Simulation summary

| formula | method | log10 of the forward rate constant in s⁻¹ (200 °C) | log10 of the forward rate constant in s⁻¹ (300 °C) | log10 of the forward rate constant in s⁻¹ (400 °C) | log10 of the backward rate constant in s⁻¹ (300 °C, per site at unit coverages) |
|---|---|---|---|---|---|
| cyclo[C(CH₂CH₃)(SiCl₂)CHCHCHCH]* -> cyclo[C(CH₂CH₃)(SiCl)CHCHCHCH]* + Cl* on Si-terminated NiSi₂(111) | harmonic transition-state theory on RPBE//rev-vdW-DF2 | 3.4 | 5.1 | 6.2 | 0.2 |